Simulation summary

Calculations on the reaction O-H* + MoO2Cl2 → O-MoO2Cl* + HCl at a full inhibitor layer of (dimethylamino)trimethylsilane (bound by SiMe3(NMe2) + H* → SiC3H9* + C2H7N; 3.0 per nm²), less one molecule per cell, on hydroxylated m-ZrO₂(1̄11) surface (4.5 bridging OH/nm²) (cell footprint 1.33 nm²) with optB88-vdW//r2SCAN+rVV10 (remark: not checked against measurements) yield a reaction energy (from the separated reactants to the separated products) of -1.31 eV.

With RPBE//rev-vdW-DF2, we obtain for the reaction CHCHCH* → C2H2* + CH* on Al/Ir-terminated IrAl(110) (remark: not checked against measurements) a reaction energy (each species adsorbed separately) of 0.33 eV.

With rev-vdW-DF2, we obtain for the loss of one H atom from adsorbed COH to the Ir(111) surface, leaving CO* and H* (remark: not checked against measurements) a reaction energy (each species adsorbed separately) of -0.70 eV.

Calculations on the reaction Ni(tmeda)Cl* → NiCl* + tmeda* on Ni-terminated δ-Ni2Si(100) (axes b < a < c) (tmeda: tetramethylethylenediamine) with RPBE//rev-vdW-DF2 (remark: this method puts whole depositions too far uphill) yield a reaction energy (each species adsorbed separately) of -0.53 eV.

Calculations on the reaction SiMe3(NMe2) → SiMe3* + NMe2* (opening one of the surface's Si-N bonds; SiMe3(NMe2) = (dimethylamino)trimethylsilane) on amorphous Si3N4 with 4.3 F and 4.3 NH per nm² (1.16 nm² cell) with optB88-vdW//r2SCAN+rVV10 (remark: not checked against measurements; its edge-sharing tetrahedra may be unusually reactive; one patch of a glass that a learned potential made; the slab has a lower form) yield a reaction energy (from the separated reactants to the adsorbed products) of -0.95 eV.

With rev-vdW-DF2, we obtain for the elementary step CH₃N(CH₂)CH₂CN(CH₃)CH₃* + O* → CH₃N(CH)CH₂CN(CH₃)CH₃* + OH* on Ni(111) (remark: not checked against measurements) a reaction energy (each species adsorbed separately) of 0.27 eV.

Calculations on the etch step *SnF + *O + HF(g) + H2O(g) → *SnF-F + *O-H + H2O(g) (HF splitting its H-F bond over SnF and O, with H2O as the proton's relay) on F-terminated rutile SnO₂(110) with terminal and bridging fluorine densities of 4.7 and 4.7 nm⁻², respectively (simulation cell with a 1.29 nm² cross-section parallel to the surface) with rev-vdW-DF2//r2SCAN+rVV10 (remark: not checked against measurements; other bonds change too; sensitive to the slab's thickness) yield a reaction energy (from the separated reactants to the separated products, at the best site found) of 1.18 eV.

Calculations on the reaction [C6H5S]* + Hf(NMe2)4 → NMe2* + [C6H5S]Hf(NMe2)3 (Hf(NMe2)4 = tetrakis(dimethylamido)hafnium) at a full inhibitor layer of benzenethiol (bound by PhSH → C6H5S* + ½ H2; 5.4 per nm²), less one molecule per cell, on clean copper (111) surface (cell footprint 1.48 nm²) with optB88-vdW//r2SCAN+rVV10 (remark: not checked against measurements) yield a reaction energy (from the separated reactants to the adsorbed products) of 0.43 eV and a reaction energy (from the separated reactants to the separated products) of 1.22 eV.

With optB88-vdW//rev-vdW-DF2, we obtain for the reaction CH3C(CH2)NC* → CH3C(CH)NC* + H* on Ni/Si-terminated NiSi(111) (remark: not checked against measurements; the surface itself rearranges) a reaction energy (each species adsorbed separately) of 0.10 eV.

With rev-vdW-DF2, we obtain for SiCl₃N(CH₃)₂* dissociation to SiCl₂N(CH₃)₂* and Cl* on C54-phase TiSi₂(131) with mixed Si/Ti termination (indexed with a < b < c) (remark: not checked against measurements) a reaction energy (each species adsorbed separately) of -2.21 eV.

With HSE06-D3(BJ)//r2SCAN+rVV10, we obtain for the reaction O-SiH2I* + OH → O-SiH2(OH)* + I (ligand's substitution by a radical; following O-H* + SiH2I2 → O-SiH2I* + HI; the grafted Si is bonded to one O of the surface) on SiO₂(101) surface (α-cristobalite) bearing 4.9 OH/nm² as single silanols (cell cross-section 1.63 nm² parallel to the surface) (remark: not checked against measurements) a reaction energy (from the separated reactants to the separated products) of -1.96 eV, a reaction energy (from the separated reactants to the separated products, at the best site found) of -2.19 eV, a reaction energy (from the separated reactants to the adsorbed products, before desorption) of -2.22 eV and a desorption energy of the gaseous product of 0.26 eV.

With optB88-vdW//rev-vdW-DF2, we obtain for the elementary step cyclo[C(CH₂CH₃)CH₂CH₂CH₂CH]* → cyclo[C(CH₂CH₃)CH₂CH₂CHCH]* + H* on the Rh(111) surface (remark: not checked against measurements) a reaction energy (each species adsorbed separately) of -0.31 eV.